First-principles data

Ta3WMo2 (space group P4/mmm)
functional: r2SCAN+rVV10
remark: doubtful: it includes the strain energy of another functional's geometry
formation energy: -0.2 eV per atom

strontium zirconium aluminum oxide (Sr<sub>3</sub>ZrAl<sub>2</sub>O<sub>9</sub>) (space group P-3m1)
functional: DFT (PBEsol)
formation energy: -2.9 eV per atom

Mg-Pt-Zn compound Mg<sub>2</sub>PtZn (space group P6<sub>3</sub>/mmc)
functional: r2SCAN-L
formation energy: -0.5 eV per atom

Au<sub>6</sub>As<sub>2</sub>O<sub>6</sub>SeS (space group R3)
functional: HSE06 hybrid DFT
formation energy: -0.3 eV per atom

SnHf2SiO8 (space group Immm)
functional: DFT-LDA
formation energy: -3.2 eV per atom

strontium chromium carbide (SrCr<sub>2</sub>C<sub>2</sub>) (space group I4/mmm)
functional: r2SCAN meta-GGA
formation energy: 0.0 eV per atom

In<sub>3</sub>Sc<sub>2</sub>YTe<sub>4</sub>S<sub>2</sub> (space group C2)
functional: DFT (PBEsol)
formation energy: -1.0 eV per atom

kesterite SnAg<sub>2</sub>CdS<sub>4</sub>
functional: AM05
remark: doubtful: it includes the strain energy of another functional's geometry
formation energy: -0.3 eV per atom
lab value: SnAg2CdS4 (phase not stated): formation enthalpy -383.3 kJ/mol, or -0.4966 eV/atom (298 K)

Sr4BaO5 (space group I4/mmm)
functional: DFT (PBEsol)
formation energy: -2.7 eV per atom

NbWCN (space group Pmma)
functional: r2SCAN meta-GGA
formation energy: -0.5 eV per atom

Al<sub>2</sub>ZnSe<sub>3</sub>Te (space group P1)
functional: DFT-LDA
formation energy: -0.7 eV per atom

lanthanum zinc silicide (LaZn<sub>4</sub>Si<sub>3</sub>) (space group P4/mmm)
functional: optB88-vdW
formation energy: -0.3 eV per atom

YHfN (space group P-6m2)
functional: r2SCAN meta-GGA
formation energy: -1.2 eV per atom

ordered SiSe<sub>0.5</sub>S<sub>1.5</sub> (space group C2)
functional: DFT (PBEsol)
formation energy: -0.6 eV per atom

Y-Zr-Cu-Ga compound YZrCu<sub>2</sub>Ga<sub>2</sub> (space group P-6m2)
functional: r2SCAN+D3(BJ)+SOC
formation energy: -0.6 eV per atom

Mg-W-Ru compound MgWRu<sub>2</sub> (space group P4/mmm)
functional: r2SCAN meta-GGA
formation energy: -0.1 eV per atom

Ag-Cu compound Ag<sub>3</sub>Cu (space group P4/mmm)
functional: HSE06 hybrid DFT
remark: doubtful: it includes the strain energy of another functional's geometry
formation energy: 0.0 eV per atom

Ag-Y-Sn compound AgYSn<sub>2</sub> (space group P4/mmm)
functional: PET-MAD-S 1.6 (machine-learned potential)
formation energy: -0.5 eV per atom

VBi<sub>2</sub>SbO<sub>8</sub> (space group I-4)
functional: r2SCAN+D3(BJ)
formation energy: -1.8 eV per atom

ordered ZrTa<sub>2.5</sub>Nb<sub>0.5</sub>O<sub>6</sub> (space group P1)
functional: SevenNet-0 (machine-learned potential)
formation energy: -2.7 eV per atom

ordered Hf<sub>0.25</sub>Zr<sub>0.25</sub>Ti<sub>0.5</sub>NiGe (space group Pm)
functional: r2SCAN meta-GGA
formation energy: -0.8 eV per atom

KCaIrH6 (space group F-43m)
functional: r2SCAN meta-GGA
formation energy: -0.6 eV per atom

Al<sub>3</sub>BN<sub>2</sub>As<sub>2</sub> (space group P3m1)
functional: optB86b-vdW
formation energy: -0.6 eV per atom

PbK<sub>2</sub>GeBr<sub>6</sub> (space group R3)
functional: MS-B86bl
formation energy: -1.1 eV per atom

In<sub>3</sub>NP<sub>2</sub> (space group P6<sub>3</sub>mc)
functional: r2SCAN meta-GGA
formation energy: -0.1 eV per atom

cesium indium iodide (Cs<sub>3</sub>In<sub>2</sub>I<sub>5</sub>) (space group C2/m)
functional: PET-MAD-S 1.6 (machine-learned potential)
formation energy: -1.4 eV per atom

Y-Sc-Pd compound YSc<sub>2</sub>Pd<sub>3</sub> (space group P4/mmm)
functional: HSE06 hybrid DFT
remark: doubtful: it includes the strain energy of another functional's geometry
formation energy: -1.0 eV per atom

ordered In<sub>0.5</sub>Ga<sub>0.125</sub>Al<sub>0.375</sub>P (space group P-4m2)
functional: DFT (PBEsol)
formation energy: -0.4 eV per atom

Rh3Pd3Zn3InGa2 (space group Cmm2)
functional: HSE06 hybrid DFT
formation energy: -0.7 eV per atom

Fe-Ag-Cu compound FeAg<sub>2</sub>Cu (space group P4/mmm)
functional: r2SCAN meta-GGA
formation energy: 0.3 eV per atom

indium ruthenium arsenide (InRuAs) (space group P-62m)
functional: TM
formation energy: 0.1 eV per atom

Mg4CdSSe4 (space group Imm2)
functional: r2SCAN+D3(BJ)
remark: doubtful: it includes the strain energy of another functional's geometry
formation energy: -1.3 eV per atom